First-principles data

orthorhombic Fe₃Ir₃Ga₂ [Pmmm] was studied in r2SCAN, where its mean net atomic charge of Fe from Bader analysis equals 0.55 e, its mean net atomic charge of Ir from Bader analysis equals -0.99 e and its mean net atomic charge of Ga from Bader analysis equals 0.66 e.
orthorhombic SrNi₂Sn [Pmma] was studied in r2SCAN, where its mean net atomic charge of Sr from Bader analysis equals 1.32 e, its mean net atomic charge of Ni from Bader analysis equals -0.37 e and its mean net atomic charge of Sn from Bader analysis equals -0.57 e.